Computed values

When the complex formed by a Sn dopant on a Ge site and a Si vacancy in zinc-blende SiGe in F-43m (an ordered alloy, charge +1, spin 1/2, about Cs symmetry, nucleus: Ge with 3 Si at 2.40 to 2.43 Å, with the most spin) is calculated with r²SCAN on HSE06 geometries (remark: sensitive to the k-mesh; the isotropic part lacks core polarization), the isotropic ⁷³Ge hyperfine coupling a is -105 MHz and the axial ⁷³Ge hyperfine coupling b (A∥ = a + 2b) is -13.5 MHz.
When the complex formed by a substitutional In dopant and a substitutional S dopant in Ge-I (at the measured lattice, charge 0, spin 1/2, about C3v symmetry, nucleus: Ge with 4 Ge at 2.45 Å, 6.1 Å from the atom with the most spin, mean of 6 alike) is calculated with PBEsol on HSE06 geometries (remark: the cell is far too small for this state; sensitive to the k-mesh; the isotropic part lacks core polarization), the isotropic ⁷³Ge hyperfine coupling a is -16.7 MHz and the axial ⁷³Ge hyperfine coupling b (A∥ = a + 2b) is -0.34 MHz.